| crystal | symmetry | case | method | result |
|---|---|---|---|---|
| Al2B2P3As | P3m1 | - | PET-OMat-S (machine-learned potential) | ΔEf -0.16 eV/atom |
| Zn2BiSbO6 | R-3 | - | PBEsol | directionally averaged hole effective mass (harmonic mean) 1.297 m_e; arithmetic mean of the Voigt and Reuss shear moduli 53.69 GPa; Young's modulus (Voigt–Reuss–Hill average) 142.8 GPa; c11 253.8 GPa; c12 120.6 GPa |
| SnTe (tin(II) telluride) | R-3m | -0.75% biaxial strain in the (0001) plane | r²SCAN+rVV10 | (0001) out-of-plane strain 0.871 % |
| Y2CS | R3m | - | GLLB-SC | calculated lowest direct band-gap energy E_dir 1.391 eV |